{"formula": "gas-phase ion-pair formation e⁻ + Al(vinyl) → Al⁺ + C2H3⁻ + e⁻", "xc": "PBE0-D3(BJ)//ωB97X-D3(BJ)", "remark": "not checked against measurements", "thermodynamic energy threshold E_thr at 0 K [eV]": 8.85}
{"formula": "the gas-phase dissociative ionization e⁻ + MoCl2 → MoCl⁺ + Cl + 2 e⁻", "xc": "B2GP-PLYP-D3(BJ)//ωB97X-D3(BJ)", "remark": "not checked against measurements", "thermodynamic energy threshold E_thr at 0 K [eV]": 11.99}
{"formula": "electron-impact cracking of CHF₂CH₂ gas to C₂H₃F⁺ + F + 2e⁻", "case": "parent molecule: 2,2-difluoroethyl radical", "xc": "B2GP-PLYP-D3(BJ)//ωB97X-D3(BJ)", "remark": "not checked against measurements", "thermodynamic energy threshold E_thr at 0 K [eV]": 12.38}
{"formula": "the gas-phase dissociative electron attachment e⁻ + AlCl(NCO) → AlCl⁻ + NCO", "xc": "B2GP-PLYP-D3(BJ)//ωB97X-D3(BJ)", "remark": "not checked against measurements", "thermodynamic energy threshold E_thr at 0 K [eV]": 3.20}